Simulation summary

compound; space group; system; theory; remark; result
Ti4ReCo; Cmmm, no. 65; -; HISS+SOC; -; theoretical band gap 0.00 eV
SiP2O6F2; P-3, no. 147; biaxially strained by +0.75% in the (0001) plane; LDA; doubtful; hole mass (harmonic mean over directions) 2.658 m_e
Nb3Co8Pt; P3m1; -; r²SCAN; -; net moment 1.13 μB/atom
NiAgCu12Ge2; Imm2; -1.2% biaxial strain in the (001) plane; r²SCAN; -; volume 12.0 Å³/atom
ScLaAl2O6; P-3m1, no. 164; -; GGA-PBEsol; without LO-TO splitting; top optical phonon 841 cm-1
Be2GeSiSb4; I-4, no. 82; -; r2SCANh; -; theoretical band gap 0.56 eV
In4Al2N3P3; P3m1; -; PET-OMat-S (machine-learned potential); without LO-TO splitting; top optical phonon 704 cm-1
ZnHF; Pmn21, no. 31; -; r²SCAN; -; mean electron mass 0.34 m_e
MnCo2Sn; Fm-3m; +3% uniaxial strain along [110]; HSE; -; theoretical band gap 0.00 eV
AgCu2AlTe4; I-42m; -; vdW-DF-cx; doubtful: it includes the strain energy of another functional's geometry; energy of formation -0.10 eV/atom
Mn2Ir5Rh5; Pmmm, no. 47; -; LDA; -; net moment 0.29 μB/atom
B5N3As2; Cm, no. 8; biaxially strained by +1% in the (001) plane; MACE-MPA-0 (machine-learned potential); doubtful: it relaxed to a cell whose proportions differ from the given one's by over 8%; "energy relative to the unstrained cell 1.736 meV/atom; mean in-plane stress, positive in tension 3.172 GPa"
WVPd4; P4/mmm, no. 123; -; PET-OMat-S (machine-learned potential); -; lowest optical phonon at the zone centre (negative if imaginary) 63.16 cm⁻¹
Hf2VSe6; C2/m, no. 12; -; rev-vdW-DF2; -; energy of formation -1.08 eV/atom
V3GaC2; P63/mmc; -; GGA-PBEsol; -; energy of formation -0.61 eV/atom
HfSnS3Se; Cm, no. 8; under uniaxial strain of -2.4% in the [010] direction, other dimensions fixed; HSE06+D3(BJ); doubtful; theoretical band gap 0.36 eV